| Formula | Symmetry | Case | Theory | Remark | Result |
|---|---|---|---|---|---|
| MgCdZn2O4 | P3m1 | - | DFT-PBE | - | reciprocal of the direction-averaged inverse hole effective mass 0.500 m_0; Voigt–Reuss–Hill shear modulus 35.28 GPa; Young's modulus (Voigt–Reuss–Hill average) 95.79 GPa; C11 157.2 GPa; C12 87.26 GPa |
| InGaAl4N6 | R3 | - | DFT-PBE | - | reciprocal of the direction-averaged inverse hole effective mass 0.887 m_0; alloy formation enthalpy from the R3 parent compounds GaAl2N3 and InAl2N3 -1.469 meV per atom |
| Tl2InSbS4 | I-42m | - | DFT-PBE | - | reciprocal of the direction-averaged inverse hole effective mass 0.602 m_0 |
| WMoSe4 | Pmma | nanosheet, 2 monolayers | DFT (LDA) | - | reciprocal of the direction-averaged inverse hole effective mass 1.393 m_0 |
| In2GaAs3 | Cm | - | DFT (r2SCAN) | doubtful: the gap is so narrow that the bands may be inverted | reciprocal of the direction-averaged inverse hole effective mass 0.047 m_0 |
| Mo2S3Se | P21/m | nanosheet, 3 monolayers | r²SCAN+rVV10 | - | reciprocal of the direction-averaged inverse hole effective mass 0.880 m_0 |
| SnPtS4 | P2/m | - | GLLB-SC | - | reciprocal of the direction-averaged inverse hole effective mass 0.520 m_0 |
| WMoS4 | Pmmn | - | r²SCAN+D3(BJ) | - | reciprocal of the direction-averaged inverse hole effective mass 0.694 m_0 |
| Sc2AsPO8 | I-4m2 | - | DFT (LDA) | - | reciprocal of the direction-averaged inverse hole effective mass 2.743 m_0; alloy formation enthalpy from the I41/amd parent compounds ScPO4 and ScAsO4 6.244 meV per atom |
| r-boron nitride | R3m | - | DFT (LDA) | - | reciprocal of the direction-averaged inverse hole effective mass 0.881 m_0 |
| Sn3Se2S4 | P-1 | - | PBEsol+D3 | - | reciprocal of the direction-averaged inverse hole effective mass 0.671 m_0 |
| sodium selenate | Fddd | - | mBJ | doubtful | reciprocal of the direction-averaged inverse hole effective mass 7.180 m_0 |
| Mg2SnSiN4 | I-4 | - | DFT-PBE | - | reciprocal of the direction-averaged inverse hole effective mass 1.087 m_0; Voigt–Reuss–Hill shear modulus 77.57 GPa; Young's modulus (Voigt–Reuss–Hill average) 197.4 GPa; C11 218.5 GPa; C12 95.92 GPa |
| Hf3ZrS8 | P-3m1 | nanosheet, 1L | GLLB-SC | - | reciprocal of the direction-averaged inverse hole effective mass 0.301 m_0 |
| In2GaAlSb4 | I-42m | - | DFT (r2SCAN) | - | reciprocal of the direction-averaged inverse hole effective mass 0.077 m_0 |
| Hf2TiSnS8 | Cm | - | PBE+D3(BJ) | - | reciprocal of the direction-averaged inverse hole effective mass 0.643 m_0 |
| TiSiCO6 | P2 | - | DFT-PBE | doubtful | reciprocal of the direction-averaged inverse hole effective mass 2.032 m_0 |
| Li4Zn3CdP4 | P-43m | - | DFT-PBE | - | reciprocal of the direction-averaged inverse hole effective mass 0.221 m_0; Voigt–Reuss–Hill shear modulus 46.31 GPa; Young's modulus (Voigt–Reuss–Hill average) 110.8 GPa; highest Γ-point phonon frequency of the simulation cell 394.3 cm⁻¹; alloy formation enthalpy from the F-43m parent compounds LiZnP and LiCdP 8.997 meV per atom; polycrystalline Poisson's ratio ν (Hill average) 0.197 |
| ScAlO3 | R3c | - | DFT (LDA) | - | reciprocal of the direction-averaged inverse hole effective mass 1.081 m_0 |
| GaBAsSb | R3m | - | PBE+D3(BJ) | - | reciprocal of the direction-averaged inverse hole effective mass 0.147 m_0 |
| Cs3As2I9 | P-3m1 | - | DFT (r2SCAN) | doubtful | reciprocal of the direction-averaged inverse hole effective mass 0.958 m_0 |
| InSbSeTe2 | R3m | sheet, 2 layers | revPBE+D3(BJ) | - | reciprocal of the direction-averaged inverse hole effective mass 0.296 m_0 |
| Zn5S4Te | I-4m2 | - | DFT (r2SCAN) | - | reciprocal of the direction-averaged inverse hole effective mass 0.473 m_0 |
| Hf2ZrSnTi4O16 | C2 | - | DFT (r2SCAN) | - | reciprocal of the direction-averaged inverse hole effective mass 2.280 m_0 |